First-principles data

ZrTiMoPt (space group F-43m, #216) by r2SCAN meta-GGA → mean Bader basin volume V<sub>Bader</sub> of Zr 12.9 Å^3, mean Bader basin volume V<sub>Bader</sub> of Ti 10.2 Å^3, mean Bader basin volume V<sub>Bader</sub> of Mo 20.0 Å^3, mean Bader basin volume V<sub>Bader</sub> of Pt 24.2 Å^3
Sr<sub>8</sub>As<sub>5</sub>S (space group I-4, #82) by r2SCAN+rVV10 → mean Bader basin volume V<sub>Bader</sub> of Sr 20.3 Å^3, mean Bader basin volume V<sub>Bader</sub> of As 42.3 Å^3, mean Bader basin volume V<sub>Bader</sub> of S 36.4 Å^3
V<sub>3</sub>C<sub>2</sub>P (space group P6<sub>3</sub>/mmc, #194) by r2SCAN meta-GGA → mean Bader basin volume V<sub>Bader</sub> of V 8.0 Å^3, mean Bader basin volume V<sub>Bader</sub> of C 10.8 Å^3, mean Bader basin volume V<sub>Bader</sub> of P 16.4 Å^3
ordered Hf<sub>1.5</sub>Ti<sub>0.5</sub>Rh (space group P4/mmm, #123) by r2SCAN meta-GGA → mean Bader basin volume V<sub>Bader</sub> of Hf 16.4 Å^3, mean Bader basin volume V<sub>Bader</sub> of Ti 14.9 Å^3, mean Bader basin volume V<sub>Bader</sub> of Rh 22.0 Å^3
ScMgIr2 (space group Fm-3m) by r2SCAN meta-GGA → mean Bader basin volume V<sub>Bader</sub> of Sc 9.2 Å^3, mean Bader basin volume V<sub>Bader</sub> of Mg 4.9 Å^3, mean Bader basin volume V<sub>Bader</sub> of Ir 24.3 Å^3
Y<sub>10</sub>RuZn<sub>3</sub> (space group P6<sub>3</sub>/mmc, #194) by r2SCAN meta-GGA → mean Bader basin volume V<sub>Bader</sub> of Y 22.7 Å^3, mean Bader basin volume V<sub>Bader</sub> of Ru 36.0 Å^3, mean Bader basin volume V<sub>Bader</sub> of Zn 33.8 Å^3
HgAs (space group R-3m, #166) by r2SCAN+rVV10 → mean Bader basin volume V<sub>Bader</sub> of Hg 30.6 Å^3, mean Bader basin volume V<sub>Bader</sub> of As 23.3 Å^3
CuReO<sub>3</sub>F<sub>2</sub> (space group P2<sub>1</sub>/m, #11) by r2SCAN meta-GGA → mean Bader basin volume V<sub>Bader</sub> of Cu 11.3 Å^3, mean Bader basin volume V<sub>Bader</sub> of Re 9.2 Å^3, mean Bader basin volume V<sub>Bader</sub> of O 14.5 Å^3, mean Bader basin volume V<sub>Bader</sub> of F 13.4 Å^3
GaP<sub>2</sub>O<sub>6</sub>F (space group C2/c, #15) by r2SCAN meta-GGA → mean Bader basin volume V<sub>Bader</sub> of Ga 6.9 Å^3, mean Bader basin volume V<sub>Bader</sub> of P 2.8 Å^3, mean Bader basin volume V<sub>Bader</sub> of O 15.6 Å^3, mean Bader basin volume V<sub>Bader</sub> of F 17.1 Å^3
Ti<sub>3</sub>V<sub>3</sub>N (space group Fd-3m, #227) by r2SCAN meta-GGA → mean Bader basin volume V<sub>Bader</sub> of Ti 11.4 Å^3, mean Bader basin volume V<sub>Bader</sub> of V 15.8 Å^3, mean Bader basin volume V<sub>Bader</sub> of N 11.9 Å^3
Mg<sub>3</sub>CuAl<sub>3</sub>Si<sub>2</sub> (space group P-62m, #189) by r2SCAN meta-GGA → mean Bader basin volume V<sub>Bader</sub> of Mg 6.1 Å^3, mean Bader basin volume V<sub>Bader</sub> of Cu 29.0 Å^3, mean Bader basin volume V<sub>Bader</sub> of Al 11.2 Å^3, mean Bader basin volume V<sub>Bader</sub> of Si 35.1 Å^3
Ca<sub>2</sub>Pd<sub>3</sub>Ge<sub>2</sub> (space group Pmma, #51) by r2SCAN meta-GGA → mean Bader basin volume V<sub>Bader</sub> of Ca 14.6 Å^3, mean Bader basin volume V<sub>Bader</sub> of Pd 21.2 Å^3, mean Bader basin volume V<sub>Bader</sub> of Ge 25.2 Å^3
Cs<sub>2</sub>NaCdF<sub>6</sub> (space group Fm-3m, #225) by r2SCAN meta-GGA → mean Bader basin volume V<sub>Bader</sub> of Cs 31.9 Å^3, mean Bader basin volume V<sub>Bader</sub> of Na 8.2 Å^3, mean Bader basin volume V<sub>Bader</sub> of Cd 12.6 Å^3, mean Bader basin volume V<sub>Bader</sub> of F 15.5 Å^3
CoRh2Pt3 (space group P21/m) by r2SCAN meta-GGA → mean Bader basin volume V<sub>Bader</sub> of Co 10.0 Å^3, mean Bader basin volume V<sub>Bader</sub> of Rh 13.8 Å^3, mean Bader basin volume V<sub>Bader</sub> of Pt 16.0 Å^3
Nb4ZnSnC2 (space group P-6m2) by r2SCAN meta-GGA → mean Bader basin volume V<sub>Bader</sub> of Nb 14.0 Å^3, mean Bader basin volume V<sub>Bader</sub> of Zn 19.4 Å^3, mean Bader basin volume V<sub>Bader</sub> of Sn 23.4 Å^3, mean Bader basin volume V<sub>Bader</sub> of C 11.4 Å^3
Cs<sub>3</sub>SrSn<sub>2</sub>Br<sub>9</sub> (space group P-3m1, #164) by r2SCAN+rVV10 → mean Bader basin volume V<sub>Bader</sub> of Cs 44.6 Å^3, mean Bader basin volume V<sub>Bader</sub> of Sr 18.4 Å^3, mean Bader basin volume V<sub>Bader</sub> of Sn 21.9 Å^3, mean Bader basin volume V<sub>Bader</sub> of Br 43.7 Å^3